Within GGA-PBE, c-BP is found to have a mass density of 2.953 g/cm^3, a mean NN distance of 1.969 Å, a lattice parameter a of 4.546 Å and a mean B-site bond distance (CN = 4) of 1.969 Å. In the lab, it shows a density of 2.89 g/cm³ (sphalerite, 300 K, pycnometry) and a = 4.538 Å.
hcp Ta (P63/mmc) was studied in GGA-PBEsol, where its mass density equals 16.64 g/cm^3, its mean NN distance equals 2.864 Å, its lattice parameter a equals 2.864 Å, its c equals 5.084 Å and its mean Ta-site bond distance (CN = 12) equals 2.948 Å. When Ta (bcc, Im-3m) is measured, the density is 16.66 g/cm³ (298 K).
Within GGA-PBE, BaCaZn2Ge2 (P-6m2) is found to have a mass density of 4.961 g/cm^3, a mean NN distance of 2.798 Å, a lattice parameter a of 4.339 Å, a c of 9.307 Å and a mean Ca-site bond distance (CN = 12) of 3.276 Å.
TiVO4 (I-4m2) (started as F222) was studied in GGA-PBEsol, where its mass density equals 4.122 g/cm^3, its mean NN distance equals 1.909 Å, its lattice parameter a equals 3.743 Å, its c equals 9.361 Å and its shortest V nearest-neighbor distance equals 1.902 Å.
Within PBE+D3(BJ), SnCl4 (P2/c) is found to have a mass density of 3.179 g/cm^3, a lattice parameter a of 6.349 Å, a lattice parameter b of 7.263 Å, a c of 6.219 Å, a β (conventional cell) of 108.4 degrees and a mean Sn-site bond distance (CN = 6) of 2.495 Å.
TaGe (P63/mmc) was studied in r²SCAN, where its mass density equals 9.661 g/cm^3, its mean NN distance equals 2.543 Å, its lattice parameter a equals 4.449 Å, its c equals 5.085 Å and its mean Ta-site bond distance (CN = 4) equals 2.556 Å.
PdSe (Fm-3m) was studied in GGA-PBE, where its mass density equals 8.322 g/cm^3, its mean NN distance equals 2.645 Å, its lattice parameter a equals 5.289 Å and its shortest Pd nearest-neighbor distance equals 2.645 Å. When PdSe (P42/m) is measured, the density is 7.8 g/cm³.
Be3CdO4 (I-42m) was studied in GGA-PBE, where its mass density equals 4.717 g/cm^3, its mean NN distance equals 1.751 Å, its lattice parameter a equals 4.251 Å, its c equals 7.928 Å and its mean Cd-site bond distance (CN = 4) equals 2.117 Å.
Within GGA-PBEsol, Sr2TiFeO6 (P4/mmm) is found to have a mass density of 5.537 g/cm^3, a mean NN distance of 2.053 Å, a lattice parameter a of 5.379 Å, a c of 3.886 Å and a mean Ti-site bond distance (CN = 6) of 1.940 Å.
SrCo2 (Fd-3m) was studied in GGA-PBEsol, where its mass density equals 6.952 g/cm^3, its mean NN distance equals 2.738 Å, its lattice parameter a equals 7.323 Å and its mean Co-site bond distance (CN = 6) equals 2.589 Å.
Mg5In (R32) was studied in GGA-PBEsol, where its mass density equals 2.928 g/cm^3, its mean NN distance equals 3.149 Å, its lattice parameter a equals 5.488 Å, its c equals 15.41 Å and its mean In-site bond distance (CN = 12) equals 3.161 Å.
V2WNb (Fm-3m) was studied in GGA-PBEsol, where its mass density equals 10.73 g/cm^3, its mean NN distance equals 2.670 Å, its lattice parameter a equals 6.165 Å and its mean Nb-site bond distance (CN = 8) equals 2.670 Å.
Within GGA-PBEsol, Sr2ZrTiO6 (I4/m) is found to have a mass density of 5.340 g/cm^3, a mean NN distance of 2.099 Å, a lattice parameter a of 5.619 Å, a c of 8.085 Å and a mean Zr-site bond distance (CN = 6) of 2.078 Å.
L21 YbAu2In (+1.5% equibiaxial strain in (111)) was studied in GGA-PBEsol, where its mass density equals 13.97 g/cm^3.
B20 RuGe (P213) (uniaxially strained by -1% along [110]) was studied in GGA-PBEsol, where its mass density equals 10.28 g/cm^3, its mean NN distance equals 2.447 Å, its shortest center-to-vertex distance in the Ge coordination polyhedron equals 2.442 Å, its longest Ge–neighbour distance in the first coordination sphere equals 3.014 Å and its strain averaged over the two transverse directions equals 0.308 %.
antiperovskite Mn3GaC (antiferromagnetic order between adjacent (111) planes) was studied in GGA-PBE, where its mass density equals 7.278 g/cm^3 and its mean NN distance equals 2.065 Å.
Within GGA-PBE, Hf3ZrO8 (P1) is found to have a mass density of 8.881 g/cm^3, a mean NN distance of 2.083 Å, a lattice parameter a of 5.153 Å, a lattice parameter b of 5.204 Å, a c of 5.338 Å and an avg. 1NN shell distance (Hf site) of 2.130 Å.
Within GGA-PBEsol, TaSi2CGe2 (P3m1) is found to have a mass density of 7.066 g/cm^3, a mean NN distance of 2.190 Å, a lattice parameter a of 3.085 Å, a c of 11.25 Å and a mean Ta-site bond distance (CN = 10) of 2.914 Å.
zinc-blende ZnS (F-43m) (+2.4% equibiaxial strain in (001)) was studied in GGA-PBEsol, where its mass density equals 4.134 g/cm^3, its mean NN distance equals 2.335 Å, its shortest center-to-vertex distance in the S coordination polyhedron equals 2.335 Å, its longest S–neighbour distance in the first coordination sphere equals 2.335 Å and its strain along the (001) plane normal equals -2.980 %. Measurements on unstrained ZnS (F-43m) find a density of 4080 kg/m³ (polycrystal, standard CVD).
Within GGA-PBEsol, Pb2TiZrO6 (I4mm) is found to have a mass density of 8.093 g/cm^3, a mean NN distance of 2.050 Å, a lattice parameter a of 5.667 Å, a c of 8.298 Å and a mean Zr-site bond distance (CN = 6) of 2.103 Å.
VTaGe2Si2 (C2) was studied in GGA-PBEsol, where its mass density equals 8.354 g/cm^3, its mean NN distance equals 2.544 Å, its lattice parameter a equals 4.744 Å, its lattice parameter b equals 8.408 Å, its c equals 4.922 Å and its β (conventional cell) equals 118.7 degrees.
Within GGA-PBE, IrNi3Si8 (Cmmm) is found to have a mass density of 5.867 g/cm^3, a mean NN distance of 2.369 Å, a lattice parameter a of 7.828 Å, a lattice parameter b of 10.95 Å, a c of 3.915 Å and a mean Ir-site bond distance (CN = 8) of 2.439 Å.
Ti4Co7Al6 (Im-3m) was studied in GGA-PBEsol, where its mass density equals 5.778 g/cm^3, its mean NN distance equals 2.440 Å, its lattice parameter a equals 7.607 Å and its mean Al-site bond distance (CN = 5) equals 2.392 Å.
Zr3Ag3Zn2 (Pmm2) was studied in GGA-PBEsol, where its mass density equals 8.401 g/cm^3, its mean NN distance equals 2.826 Å, its lattice parameter a equals 4.826 Å, its lattice parameter b equals 5.692 Å, its c equals 5.239 Å and its mean Zn-site bond distance (CN = 12) equals 2.933 Å.
Within GGA-PBEsol, ErZnPb (F-43m) (-1.5% biaxial strain in the (001) plane) (remark: not the ground state) is found to have a mass density of 10.16 g/cm^3, a mean NN distance of 2.858 Å, a shortest center-to-vertex distance in the Zn coordination polyhedron of 2.858 Å, a longest Zn–neighbour distance in the first coordination sphere of 2.858 Å and a strain along the (001) plane normal of 0.790 %.
Within GGA-PBEsol, In3Sr (P63/mmc) is found to have a mass density of 6.535 g/cm^3, a mean NN distance of 3.192 Å, a lattice parameter a of 7.109 Å, a c of 5.017 Å and a mean In-site bond distance (CN = 12) of 3.382 Å.
Within GGA-PBEsol, ScTa (P4/mmm) is found to have a mass density of 9.637 g/cm^3, a mean NN distance of 2.852 Å, a lattice parameter a of 2.852 Å, a c of 4.786 Å and a mean Sc-site bond distance (CN = 8) of 2.991 Å.
Within GGA-PBEsol, LiPd2Sn2 (P4/nmm) is found to have a mass density of 7.204 g/cm^3, a mean NN distance of 2.731 Å, a lattice parameter a of 4.315 Å, a c of 11.32 Å and a mean Li-site bond distance (CN = 16) of 3.439 Å.
Within rev-vdW-DF2, PbSi4C3Ge2 (R3m) is found to have a mass density of 5.452 g/cm^3, a mean NN distance of 2.115 Å, a lattice parameter a of 3.152 Å, a c of 53.18 Å and an avg. 1NN shell distance (Pb site) of 2.415 Å.
Within GGA-PBE, PdFe3 (C2/m) (remark: not the ground state) is found to have a mass density of 9.110 g/cm^3, a mean NN distance of 2.466 Å, a lattice parameter a of 4.652 Å, a lattice parameter b of 2.570 Å, a c of 8.431 Å and a β (conventional cell) of 97.76 degrees.
Within PBE+D3(BJ), In3B5N8 (P3m1) is found to have a mass density of 4.643 g/cm^3, a mean NN distance of 1.813 Å, a lattice parameter a of 2.648 Å, a c of 30.06 Å and an avg. 1NN shell distance (In site) of 2.296 Å.
Within GGA-PBEsol, Heusler Co2FeSn is found to have a mass density of 9.438 g/cm^3, a mean NN distance of 2.556 Å, a lattice parameter a of 5.904 Å and a mean Co-site bond distance (CN = 8) of 2.556 Å.